Simulation summary

The S–Ti complex (S_C–Ti_Si) in 4H-carborundum (4H polytype, charge 0, spin 1, on the quasi-cubic site of C and the quasi-cubic site of Si, about C3v symmetry, nucleus: Si with 4 C at 1.81 to 1.91 Å, 3.17 Å from the atom with the most spin, mean of 6 alike) was studied in HSE06, where its ∫(ρ↑ − ρ↓) dV over the atom's Voronoi cell equals 0.015 electrons, its spin-up minus spin-down s occupation in the atom's PAW sphere equals 0.001 electrons, its site-projected net spin of p character (PAW sphere) equals 0.002 electrons and its d-projected spin magnetization within the atom's PAW sphere equals 0.002 electrons.
Within PBEsol on HSE06 geometries, the Si–Cu complex (Si_Hf–Cu_i) in baddeleyite-type hafnium(IV) oxide (charge 0, spin 1/2, about C1 symmetry, nucleus: Hf with 7 O at 2.04 to 2.24 Å, 5.13 Å from the atom with the most spin) is found to have a ∫(ρ↑ − ρ↓) dV over the atom's Voronoi cell of 0.007 electrons.
Au on Si's site next to Sb on Si's site in diamond cubic Si (Fd-3m) (charge +1, spin 1/2, about Cs symmetry, nucleus: Si with 4 Si at 2.34 to 2.36 Å, 3.75 Å from the atom with the most spin) was studied in r2SCAN on HSE06 geometries (remark: the ground state is unsure), where its ∫(ρ↑ − ρ↓) dV over the atom's Voronoi cell equals 0.028 electrons.
W substituting for Hf in ordered Hf0.5Zr0.5O2 (No. 7) (polar orthorhombic phase, Hf and Zr in alternate (001) planes, charge -1, spin 3/2, about C1 symmetry, nucleus: Zr with 7 O at 2.05 to 2.29 Å, 3.42 Å from the atom with the most spin) was studied in DD-PBE0 on HSE06 geometries, where its ∫(ρ↑ − ρ↓) dV over the atom's Voronoi cell equals 0.014 electrons.
Within PBEsol on HSE06 geometries, Mn substituting for Sn in rutile tin(IV) oxide (No. 136) (charge +1, spin 2, about C2v symmetry, nucleus: Sn with 6 O at 2.05 to 2.11 Å, 3.7 Å from the atom with the most spin, mean of 4 alike) is found to have a ∫(ρ↑ − ρ↓) dV over the atom's Voronoi cell of 0.001 electrons.
Within PBEsol on HSE06 geometries, W substituting for Zr in m-zirconium(IV) oxide (charge +1, spin 1/2, about C1 symmetry, nucleus: Zr with 7 O at 2.04 to 2.27 Å, 3.33 Å from the atom with the most spin) is found to have a ∫(ρ↑ − ρ↓) dV over the atom's Voronoi cell of 0.002 electrons.